Calculated properties

Task: estimate the PET-OMat-S (machine-learned potential) result for AgCuNiSn (F-43m).
Answer: lowest Γ-point phonon frequency excluding acoustic modes (imaginary reported as negative) 110.8 cm-1

Task: estimate the PET-OMat-S (machine-learned potential) result for ordered Cd0.5Zn0.5Te (R3m).
Answer: lowest Γ-point phonon frequency excluding acoustic modes (imaginary reported as negative) 33.27 cm-1